Calculated properties

| compound | space group | case | functional | remark | result |
|---|---|---|---|---|---|
| LiAlSiO4 | I-4, #82 | - | r²SCAN | - | magnetic moment 0.00 μB per atom |
| Na2Li8O5 | C2/m, #12 | - | r²SCAN | - | elastic shear modulus 39 GPa; Young's modulus 97 GPa |
| LaCoO3 | Pnma, #62 | ion: O, by: vacancy, directions: 3 | r2SCAN+U (on a learned potential's structures, which DFT didn't relax again where its forces were small, with any size correction from that potential's own relaxations) | here with no correction for the supercell's size | migration barrier Em for 3D O diffusion by the vacancy mechanism 0.28 eV |
| YZr2CN2 | P4/nmm, #129 | - | r²SCAN | - | density 6.51 g/cm3; signed distance to the hull of all other phases (positive above) 68 meV/atom; cohesive energy (E_coh) 7.06 eV/atom; D(EF) 0.19 per eV per atom |
| BiScS3 | Pnma, #62 | - | HSE06+D3 | - | magnetic moment 0.00 μB per atom |
| Mg4Se3Br2 | Fdd2, #43 | - | r2SCAN+rVV10 | - | magnetic moment 0.00 μB per atom |
| K2Zn2ZrS5 | C2/m, #12 | - | the study of doping limits (r2SCAN, against HSE06's band edges) | - | CBM energy minus n-type Fermi-level pinning energy -0.40 eV |
| La17GdO24Cl6 | P2/m, #10 | - | r2SCAN, with HSE06's ε∞ | - | frequency of the highest optical mode at the Γ point (LO–TO splitting included) 605 cm⁻¹ |
| (SF6)(F2) | C2/c, #15 | (113) face | r2SCAN+rVV10 | - | surface energy γ 0.09 J/m² |
| Sc2Co3Si | P63/mmc | (10-12) surface | r²SCAN | - | workfunction 3.14 eV |
| Lu2Al2S2F7 | I4/mmm, #139 | - | r²SCAN | - | volume per atom 14.8 A^3/atom |
| (10-11) LaRu3B2 surface | P6/mmm, #191 | - | r²SCAN | - | surface energy γ 1.90 J/m² |
| Pr3Sm2Ge3 | P63/mcm | - | r²SCAN | - | density 6.91 g/cm3; signed distance to the hull of all other phases (positive above) 15 meV/atom; D(EF) 0.75 per eV per atom |
| Co8ZnAl7 | Pm-3m, #221 | - | r²SCAN | - | density 6.61 g/cm3; signed distance to the hull of all other phases (positive above) 18 meV/atom; cohesive energy (E_coh) 4.49 eV/atom; D(EF) 0.21 per eV per atom |
| IrOs2O6 | Pbcn, #60 | - | r²SCAN | - | density 11.64 g/cm3; signed distance to the hull of all other phases (positive above) 96 meV/atom; cohesive energy (E_coh) 5.43 eV/atom; D(EF) 0.46 per eV per atom |
| (010) CuCrO4 surface | Cmcm, #63 | - | r2SCAN+U+rVV10 | - | VBM depth below vacuum 8.50 eV |